{"formula": "hexagonal Cr6MgP4", "sg": "P-6m2, No. 187", "xc": "HSE06", "computed electronic band gap [eV]": 0.00}
{"formula": "Li2CdO2", "sg": "P-3m1", "xc": "HSE06", "computed electronic band gap [eV]": 3.61}